First-principles data

Formula	Space group	Functional	Remark	Result
BaCu2(TeO3)2Cl2	P21	r²SCAN and HSE06	signs depend on the cell's orientation	piezoelectric strain coefficient d14 -0.3 pC/N; piezoelectric strain coefficient d16 4.8 pC/N; piezoelectric strain coefficient d21 1.1 pC/N; piezoelectric strain coefficient d22 0.4 pC/N; piezoelectric strain coefficient d23 0.5 pC/N; piezoelectric strain coefficient d25 0.5 pC/N
GeSe	R3m	r2SCAN	signs depend on the cell's orientation	piezoelectric strain coefficient d15 105 pC/N; piezoelectric strain coefficient d22 -44.5 pC/N; piezoelectric strain coefficient d31 -24.6 pC/N; piezoelectric strain coefficient d33 122 pC/N
CuV5O12	C2	PBEsol+U	signs depend on the cell's orientation	piezoelectric strain coefficient d14 -0.8 pC/N; piezoelectric strain coefficient d16 3.2 pC/N; piezoelectric strain coefficient d21 3.6 pC/N; piezoelectric strain coefficient d22 -3.3 pC/N; piezoelectric strain coefficient d23 1.1 pC/N; piezoelectric strain coefficient d25 -1.1 pC/N
La5V2O12	C2	PBEsol+U	signs depend on the cell's orientation	piezoelectric strain coefficient d14 -5.0 pC/N; piezoelectric strain coefficient d16 2.9 pC/N; piezoelectric strain coefficient d21 1.8 pC/N; piezoelectric strain coefficient d22 -7.5 pC/N; piezoelectric strain coefficient d23 0.2 pC/N; piezoelectric strain coefficient d25 1.1 pC/N
ferroelectric Sn2P2S6	-	r2SCAN	signs depend on the cell's orientation	piezoelectric strain coefficient d11 -15.6 pC/N; piezoelectric strain coefficient d12 -17.0 pC/N; piezoelectric strain coefficient d13 -37.5 pC/N; piezoelectric strain coefficient d15 85.2 pC/N; piezoelectric strain coefficient d24 28.8 pC/N; piezoelectric strain coefficient d26 -39.6 pC/N
Ca2CdAs2	Cmc21	r²SCAN+rVV10 and r²SCAN	signs depend on the cell's orientation	piezoelectric strain coefficient d15 1.4 pC/N; piezoelectric strain coefficient d24 -7.1 pC/N; piezoelectric strain coefficient d31 -0.7 pC/N; piezoelectric strain coefficient d32 -15.7 pC/N; piezoelectric strain coefficient d33 26.7 pC/N
In2SiTe	I-42d	r²SCAN+rVV10 and r²SCAN	signs depend on the cell's orientation	piezoelectric strain coefficient d14 5.5 pC/N; piezoelectric strain coefficient d36 6.0 pC/N
Ag2BeGeS4	I-4	r2SCAN	signs depend on the cell's orientation	piezoelectric strain coefficient d14 14.2 pC/N; piezoelectric strain coefficient d15 -0.7 pC/N; piezoelectric strain coefficient d31 0.8 pC/N; piezoelectric strain coefficient d36 1.2 pC/N
In7AlP8	F-43m	r²SCAN+rVV10 and r²SCAN	signs depend on the cell's orientation	piezoelectric strain coefficient d14 -0.9 pC/N
MoTe2	P-6m2	r²SCAN+rVV10 and r²SCAN	signs depend on the cell's orientation	piezoelectric strain coefficient d22 3.3 pC/N
CaSc2TiO6	R3	r2SCAN	signs depend on the cell's orientation	piezoelectric strain coefficient d11 -3.4 pC/N; piezoelectric strain coefficient d14 2.6 pC/N; piezoelectric strain coefficient d15 -4.1 pC/N; piezoelectric strain coefficient d22 -0.6 pC/N; piezoelectric strain coefficient d31 -1.0 pC/N; piezoelectric strain coefficient d33 0.3 pC/N
Sr3Al3Ge2SbO14	P321	r2SCAN	signs depend on the cell's orientation	piezoelectric strain coefficient d11 -4.9 pC/N; piezoelectric strain coefficient d14 -1.1 pC/N
Li3SbS3	Pna21	r2SCAN	signs depend on the cell's orientation	piezoelectric strain coefficient d15 1.3 pC/N; piezoelectric strain coefficient d24 -6.5 pC/N; piezoelectric strain coefficient d31 7.6 pC/N; piezoelectric strain coefficient d32 -1.0 pC/N; piezoelectric strain coefficient d33 -6.9 pC/N
Ba3Sc2Ge4O14	C2	r2SCAN	signs depend on the cell's orientation	piezoelectric strain coefficient d14 2.8 pC/N; piezoelectric strain coefficient d16 -6.8 pC/N; piezoelectric strain coefficient d21 -5.2 pC/N; piezoelectric strain coefficient d22 6.3 pC/N; piezoelectric strain coefficient d23 -1.9 pC/N; piezoelectric strain coefficient d25 2.7 pC/N
W3MoSe8	P-6m2	r²SCAN+rVV10 and r²SCAN	signs depend on the cell's orientation	piezoelectric strain coefficient d22 -0.3 pC/N
Ca2Ga2SiO6(OH)2	I-42m	r2SCAN	signs depend on the cell's orientation	piezoelectric strain coefficient d14 -4.4 pC/N; piezoelectric strain coefficient d36 -2.3 pC/N